First-principles data

half-Heusler TiCoAs by r2SCAN → phonon frequency ω of the mode with the highest Raman intensity 289 cm^-1, Raman peak area percent (strongest line) 91, scattering efficiency of the strongest Raman-active phonon 6900 ×10⁻⁹ per cm per sr, summed Raman efficiency ΣS_i (all peaks) 7600 ×10⁻⁹ per cm per sr, average ion-clamped dielectric constant 17.65
aluminum diboride (space group P6/mmm, #191) by r2SCAN → phonon frequency ω of the mode with the highest Raman intensity 987 cm^-1
barium magnesium disilicate (space group P-421m, #113) by r2SCAN → phonon frequency ω of the mode with the highest Raman intensity 888 cm^-1, Raman peak area percent (strongest line) 25, scattering efficiency of the strongest Raman-active phonon 21 ×10⁻⁹ per cm per sr, summed Raman efficiency ΣS_i (all peaks) 81 ×10⁻⁹ per cm per sr, average ion-clamped dielectric constant 2.82
SrAu2GeSe4 (space group I222) by r2SCAN+rVV10 and r2SCAN → phonon frequency ω of the mode with the highest Raman intensity 188 cm^-1, Raman peak area percent (strongest line) 57, scattering efficiency of the strongest Raman-active phonon 11000 ×10⁻⁹ per cm per sr, summed Raman efficiency ΣS_i (all peaks) 19000 ×10⁻⁹ per cm per sr, average ion-clamped dielectric constant 7.50
Ca2GaRhO5 (space group Cmc21, #36) by r2SCAN → phonon frequency ω of the mode with the highest Raman intensity 608 cm^-1, Raman peak area percent (strongest line) 21, scattering efficiency of the strongest Raman-active phonon 260 ×10⁻⁹ per cm per sr, summed Raman efficiency ΣS_i (all peaks) 1200 ×10⁻⁹ per cm per sr, average ion-clamped dielectric constant 4.95
LaAs3O9 (space group C2221, #20) by r2SCAN → phonon frequency ω of the mode with the highest Raman intensity 974 cm^-1, Raman peak area percent (strongest line) 22, scattering efficiency of the strongest Raman-active phonon 150 ×10⁻⁹ per cm per sr, summed Raman efficiency ΣS_i (all peaks) 690 ×10⁻⁹ per cm per sr, average ion-clamped dielectric constant 3.00
indium monosulfide (space group Pnnm, #58) by r2SCAN → phonon frequency ω of the mode with the highest Raman intensity 146 cm^-1, Raman peak area percent (strongest line) 59, scattering efficiency of the strongest Raman-active phonon 8900 ×10⁻⁹ per cm per sr, summed Raman efficiency ΣS_i (all peaks) 15000 ×10⁻⁹ per cm per sr, average ion-clamped dielectric constant 7.85
Sr2MgMoO6 (space group I4/m) by r2SCAN → phonon frequency ω of the mode with the highest Raman intensity 823 cm^-1, Raman peak area percent (strongest line) 61, scattering efficiency of the strongest Raman-active phonon 720 ×10⁻⁹ per cm per sr, summed Raman efficiency ΣS_i (all peaks) 1200 ×10⁻⁹ per cm per sr, average ion-clamped dielectric constant 4.41
Al2CS (space group I-42d, #122) by r2SCAN → phonon frequency ω of the mode with the highest Raman intensity 391 cm^-1, Raman peak area percent (strongest line) 43, scattering efficiency of the strongest Raman-active phonon 88 ×10⁻⁹ per cm per sr, summed Raman efficiency ΣS_i (all peaks) 200 ×10⁻⁹ per cm per sr, average ion-clamped dielectric constant 6.02
SrGe3S4 (space group Pm, #6) by r2SCAN → phonon frequency ω of the mode with the highest Raman intensity 60 cm^-1, Raman peak area percent (strongest line) 30, scattering efficiency of the strongest Raman-active phonon 17000 ×10⁻⁹ per cm per sr, summed Raman efficiency ΣS_i (all peaks) 55000 ×10⁻⁹ per cm per sr, average ion-clamped dielectric constant 9.72
ScInS2 (space group R3m) by r2SCAN → phonon frequency ω of the mode with the highest Raman intensity 285 cm^-1, Raman peak area percent (strongest line) 44, scattering efficiency of the strongest Raman-active phonon 2000 ×10⁻⁹ per cm per sr, summed Raman efficiency ΣS_i (all peaks) 4500 ×10⁻⁹ per cm per sr, average ion-clamped dielectric constant 10.03
Cd4ZnS5 (space group R3m) by r2SCAN → phonon frequency ω of the mode with the highest Raman intensity 238 cm^-1, Raman peak area percent (strongest line) 25, scattering efficiency of the strongest Raman-active phonon 63 ×10⁻⁹ per cm per sr, summed Raman efficiency ΣS_i (all peaks) 250 ×10⁻⁹ per cm per sr, average ion-clamped dielectric constant 5.51
Bi14MoO24 (space group P1, #1) by r2SCAN → phonon frequency ω of the mode with the highest Raman intensity 143 cm^-1, Raman peak area percent (strongest line) 30, scattering efficiency of the strongest Raman-active phonon 1400 ×10⁻⁹ per cm per sr, summed Raman efficiency ΣS_i (all peaks) 4600 ×10⁻⁹ per cm per sr, average ion-clamped dielectric constant 5.18
CaAl2SiO6 (space group C2, #5) by r2SCAN → phonon frequency ω of the mode with the highest Raman intensity 665 cm^-1, Raman peak area percent (strongest line) 17, scattering efficiency of the strongest Raman-active phonon 9.9 ×10⁻⁹ per cm per sr, summed Raman efficiency ΣS_i (all peaks) 60 ×10⁻⁹ per cm per sr, average ion-clamped dielectric constant 2.98
wurtzite zinc(II) oxide (space group P63mc, #186) by r2SCAN → phonon frequency ω of the mode with the highest Raman intensity 92 cm^-1, Raman peak area percent (strongest line) 76, scattering efficiency of the strongest Raman-active phonon 40 ×10⁻⁹ per cm per sr, summed Raman efficiency ΣS_i (all peaks) 53 ×10⁻⁹ per cm per sr, average ion-clamped dielectric constant 4.37; vs experiment: electronic permittivity = 3.75 (wurtzite)
K3Ta3Si2O13 (space group P-62m, #189) by r2SCAN → phonon frequency ω of the mode with the highest Raman intensity 962 cm^-1, Raman peak area percent (strongest line) 16, scattering efficiency of the strongest Raman-active phonon 44 ×10⁻⁹ per cm per sr, summed Raman efficiency ΣS_i (all peaks) 280 ×10⁻⁹ per cm per sr, average ion-clamped dielectric constant 3.74
ordered CuGaTe0.5S1.5 (space group C2, #5) by r2SCAN → phonon frequency ω of the mode with the highest Raman intensity 297 cm^-1, Raman peak area percent (strongest line) 32, scattering efficiency of the strongest Raman-active phonon 5500 ×10⁻⁹ per cm per sr, summed Raman efficiency ΣS_i (all peaks) 17000 ×10⁻⁹ per cm per sr, average ion-clamped dielectric constant 8.56
In3AsS3 (space group Cm, #8) by r2SCAN+rVV10 and r2SCAN → phonon frequency ω of the mode with the highest Raman intensity 147 cm^-1, Raman peak area percent (strongest line) 32, scattering efficiency of the strongest Raman-active phonon 2200 ×10⁻⁹ per cm per sr, summed Raman efficiency ΣS_i (all peaks) 6800 ×10⁻⁹ per cm per sr, average ion-clamped dielectric constant 6.64
strontium nitride iodide (space group R-3m, #166) by r2SCAN+rVV10 and r2SCAN → phonon frequency ω of the mode with the highest Raman intensity 194 cm^-1, Raman peak area percent (strongest line) 97, scattering efficiency of the strongest Raman-active phonon 620 ×10⁻⁹ per cm per sr, summed Raman efficiency ΣS_i (all peaks) 640 ×10⁻⁹ per cm per sr, average ion-clamped dielectric constant 5.04
WO3 (space group P212121) by r2SCAN → phonon frequency ω of the mode with the highest Raman intensity 60 cm^-1, Raman peak area percent (strongest line) 19, scattering efficiency of the strongest Raman-active phonon 4700 ×10⁻⁹ per cm per sr, summed Raman efficiency ΣS_i (all peaks) 24000 ×10⁻⁹ per cm per sr, average ion-clamped dielectric constant 5.35; vs experiment: WO3 (P21/c): electronic permittivity = 5 (300 K)
ordered LiTa0.125Nb0.875O3 (space group R3, #146) by r2SCAN → phonon frequency ω of the mode with the highest Raman intensity 626 cm^-1, Raman peak area percent (strongest line) 20, scattering efficiency of the strongest Raman-active phonon 1100 ×10⁻⁹ per cm per sr, summed Raman efficiency ΣS_i (all peaks) 5400 ×10⁻⁹ per cm per sr, average ion-clamped dielectric constant 4.88
zircon-type ScVO4 (space group I41/amd) by r2SCAN → phonon frequency ω of the mode with the highest Raman intensity 350 cm^-1, Raman peak area percent (strongest line) 24, scattering efficiency of the strongest Raman-active phonon 490 ×10⁻⁹ per cm per sr, summed Raman efficiency ΣS_i (all peaks) 2000 ×10⁻⁹ per cm per sr, average ion-clamped dielectric constant 4.66
BiGaTeO6 (space group P312) by r2SCAN → phonon frequency ω of the mode with the highest Raman intensity 705 cm^-1, Raman peak area percent (strongest line) 59, scattering efficiency of the strongest Raman-active phonon 490 ×10⁻⁹ per cm per sr, summed Raman efficiency ΣS_i (all peaks) 830 ×10⁻⁹ per cm per sr, average ion-clamped dielectric constant 4.66
DyAg2In (space group Fm-3m) by r2SCAN → phonon frequency ω of the mode with the highest Raman intensity 90 cm^-1